Simulation summary

At the DD-RSH-CAM level, N_Se in AgCd2GaSe4 (I-42m) (remark: further charges may be stable) shows a transition level above valence band (0/-1) of 0.58 eV and a transition level below conduction band (0/-1) of 1.36 eV.

According to r2SCAN+rVV10 with HSE06 band edges, V_Mg in MgGa2SnAs4 (I-42m) has a zero phonon line (hole capture at charge +1) of 0.63 eV, a relaxation energy (hole capture at charge +1) of 0.42 eV, a mean phonon energy (hole capture at charge +1) of 14 meV, a lower bound on the Huang Rhys factor (hole capture at charge +1) of 29.8 and a classical barrier to nonradiative capture (hole capture at charge +1) of 0.03 eV.

At the r2SCAN+rVV10 level, PuBr3 (C2/m) shows an exfoliation energy of 15.3 meV/Å², an exfoliation energy of 72 meV/atom, a layer ionisation energy of 6.01 eV and a layer electron affinity of 5.36 eV.

At the r2SCAN with HSE06 band edges level, In on S's site in CuAu-ordered CuInS2 (P-4m2) shows a unpaired electrons (charge +1) of 0.00 and a unpaired electrons (charge 0) of 1.

According to DFT-r2SCAN, a random solid solution of MoCrB (I4/mcm) has an energy of formation of -0.2 eV/atom.

According to r2SCAN+rVV10, a random solid solution of TiTeS (P-3m1) has a mixing energy of 13.7 meV/atom, an interaction parameter of 0.082 eV per shared site, a density of 4.78 g/cm³ and a volume above Vegard's law of 4.2 %.

At the r2SCAN+rVV10 level, the Cd4BeTe5 (110) surface (I-4) (outermost layer a half layer of Te, subsurface Cd) shows a filled surface states above valence top of 0.66 eV and a tensile surface stress averaged over directions of 0.2 N/m.

According to DFT-r2SCAN, the V5Ge3 (110) surface (I4/mcm) (outermost layer 2 Ge, subsurface 2 V and, on the other side, outermost layer 2 V, subsurface Ge) has a mean surface energy of 2.10 J/m² and a mean tensile surface stress averaged over directions of 1.8 N/m.